First-principles data

We ran HSE06 on a carbon–gallium defect pair (C_{N}–Ga_{Al}) in AlN (charge +1, spin 1, about C1 symmetry, nucleus: N with 3 Al at 1.89 to 1.90 Å and 1 Ga at 1.94 Å, 3.11 Å from the atom with the most spin) and found that its isotropic part of the nitrogen-14 hyperfine tensor is 2.02 MHz, its nitrogen-14 anisotropic hyperfine parameter (A∥ − a)/2 is 2.19 MHz, its ¹⁴N NQCC is 1.41 MHz, its EFG asymmetry parameter η is 0.19, its net unpaired spin inside the atomic Voronoi polyhedron is 0.077 electrons and its local s-channel spin population (PAW-sphere projection) is 0.003 electrons.

When an aluminum–nitrogen defect pair (Al_{B}–N_{B}) in hexagonal BN (at the measured lattice, charge -1, spin 1/2, about C1 symmetry, nucleus: N with 3 N at 1.42 to 1.48 Å, part of the defect, 4.41 Å from the atom with the most spin) is calculated with DD-PBE0 on HSE06 geometries (remark: this charge is never the stable one; a lower, rearranged state exists), the isotropic part of the nitrogen-14 hyperfine tensor is 1.18 MHz, the nitrogen-14 anisotropic hyperfine parameter (A∥ − a)/2 is 0.07 MHz, the ¹⁴N NQCC is -8.18 MHz and the net unpaired spin inside the atomic Voronoi polyhedron is 0.000 electrons.